Q: What does optB86b-vdW on r²SCAN geometries give for Ge solute in TaSi2 (tantalum disilicide) (#180) (rich limits from the elemental reference phases or the onset of spontaneous vacancy formation, neglecting secondary compound phases) (remark: not checked against measurements)?
A: The Q_int (equilibrium, Ta-rich, from the most stable site) is 5.57 eV and the Q_int (equilibrium, Si-rich, from the most stable site) is 4.89 eV.

Task: estimate the r2SCAN meta-GGA result for Al solute in WN (tungsten mononitride) (#221) (rich limits from the elemental reference phases or the onset of spontaneous vacancy formation, neglecting secondary compound phases) (remark: not checked against measurements; this route is in doubt).
Answer: Q_int (equilibrium, W-rich, from the most stable site) 7.40 eV and Q_int (equilibrium, N-rich, from the most stable site) 7.40 eV

Q: What does optB86b-vdW on r²SCAN geometries give for Si solute in NbN (niobium(III) nitride) (#187) (rich limits from the elemental reference phases or the onset of spontaneous vacancy formation, neglecting secondary compound phases) (remark: not checked against measurements)?
A: The Q_int (equilibrium, Nb-rich, from the most stable site) is 6.98 eV and the Q_int (equilibrium, N-rich, from the most stable site) is 8.63 eV.

Q: What does r2SCAN meta-GGA give for dissolved W in TiC (Fm-3m) (rich limits set by the pure elements or spontaneous vacancies, ignoring other compounds) (remark: not checked against measurements; a lower, disordered structure isn't counted; this route is in doubt)?
A: The Q_int (equilibrium, Ti-rich, from the most stable site) is 11.11 eV and the Q_int (equilibrium, C-rich, from the most stable site) is 11.91 eV.